DFT results

According to r²SCAN+rVV10, the coincidence interface of Pnma NiSi(010) with two sheets of graphene (matched at 4:21 surface cells, rotated by 12.6°, graphene strained by 2.4% and 1%) (remark: an idealized interface; a lower structure may exist) has a closest Ni-C contact distance between the two sides of the interface of 3.10 Å and a closest Si-C contact distance between the two sides of the interface of 3.19 Å.